Calculated properties

o-HfO$_2$ (space group Pca2$_1$, orthorhombic), W-for-Hf substitution (WHf), charge 0, spin 1, about C1 symmetry, nucleus: Hf with 7 O at 2.03 to 2.27 Å, 3.39 Å from the atom with the most spin; HSE06 (remark: hardly checked against measurements for such a metal; the electron may be partly the host's own; the isotropic part lacks core polarization); isotropic hyperfine coupling constant of ¹⁷⁷Hf 6.44 MHz; ¹⁷⁷Hf anisotropic hyperfine parameter b (A∥ = a + 2b) 0.27 MHz
HfZrO4 (space group Pc), Sr on Hf's site next to a vacancy of O, polar orthorhombic phase, Hf and Zr in alternate (001) planes, charge +1, spin 1/2, on the O site with 2 Hf and 1 Zr at a mean 2.11 Å, about C1 symmetry, nucleus: Hf with 8 O at 2.05 to 2.83 Å, 2.83 Å from the atom with the most spin; r2SCAN on HSE06 geometries (remark: this charge is never the stable one; the isotropic part lacks core polarization); isotropic hyperfine coupling constant of ¹⁷⁷Hf -8.54 MHz; ¹⁷⁷Hf anisotropic hyperfine parameter b (A∥ = a + 2b) -0.40 MHz
HfSiO4 (space group I41/amd), P on Si's site next to a vacancy of O, charge 0, spin 1/2, about Cs symmetry, nucleus: Hf with 7 O at 2.11 to 2.28 Å, 3.58 Å from the atom with the most spin; DD-PBE0 on HSE06 geometries (remark: hardly checked against measurements for such a metal; this charge is never the stable one; the orbital term is left out, and may be large; the isotropic part lacks core polarization); isotropic hyperfine coupling constant of ¹⁷⁷Hf 77.2 MHz; ¹⁷⁷Hf anisotropic hyperfine parameter b (A∥ = a + 2b) 7.36 MHz